DFT results

monoclinic Hg2Mg2S3Se [C2/m, no. 12]
functional: HSE06
calculated band gap: 0.0 eV